{"formula": "(100) La6SbP2Te3 surface", "sg": "C2/m", "case": "La-terminated, with SbTe beneath and, on the other side, Te-terminated, with LaP beneath", "xc": "r2SCAN+rVV10", "average surface energy [J m⁻²]": 0.66, "directionally averaged mean tensile surface stress f [N/m]": 0.9}
{"formula": "(10-11) Ba4YMn3O12 surface", "sg": "R-3m", "case": "Ba-terminated, with O, 2 O, Ba, O and 2 O beneath and, on the other side, Y-terminated, with Ba beneath", "xc": "DFT (r2SCAN)", "average surface energy [J m⁻²]": 1.12, "directionally averaged mean tensile surface stress f [N/m]": 1.0}